DFT results

| Crystal | Space group | Case | Method | Result | expt. |
|---|---|---|---|---|---|
| Tl-2212 (Tl-2212) | - | - | a learned potential, on slabs that it relaxed and DFT didn't | ⟨γ⟩_Wulff (MLIP-relaxed slabs, not DFT-relaxed) 0.963 J/m^2; Wulff area fraction of the main facet family from slabs relaxed with a machine-learning potential but not with DFT 46 %; equilibrium crystal shape (ECS) flatness (slabs relaxed by ML potential, not DFT) 1; equilibrium crystal shape (ECS) elongation from MLFF-relaxed slabs without DFT relaxation 1.06; Wulff shape sphericity (MLIP-relaxed slabs, no DFT relaxation) 0.95 | - |
| indium niobate | C2/m | - | HSE06 | computed smallest direct gap 5.46 eV; density 5.31 g/cc; energy relative to competing phases 21 meV atom⁻¹ | - |
| Nb2SbO6F | Imma | - | r2SCAN+rVV10 | E_form -2.48 eV/atom | - |
| RuBe4Cd3Sn8P16 | P1 | - | r2SCANh | density 4.55 g/cc; energy relative to competing phases 111 meV atom⁻¹ | - |
| zirconium monochloride | R-3m | (0001)-oriented surface, slab: large | BEEF-vdW, on RPBE's structures | OOH adsorption energy (BEEF-vdW) 4.81 eV | - |
| orthorhombic perovskite potassium calcium chloride | - | - | r2SCAN+rVV10 | E_form -2.63 eV/atom | formation enthalpy = -1244.3 kJ/mol (orthorhombic, 298 K) |
| Mg56SnSi7N48 | F222 | - | r2SCAN | E_form -0.92 eV/atom | - |
| HfCuGe2 | P4/nmm | - | r2SCAN | volume 16.1 Å3/atom | - |